Computed values

With rev-vdW-DF2, we obtain for atomic H adsorbed on Al-terminated RuAl(100) precovered with 2.5 acac per nm² (1.61 nm² cell, acac: acetylacetonate) a minimum adsorbate–surface H–Al distance of 1.64 Å.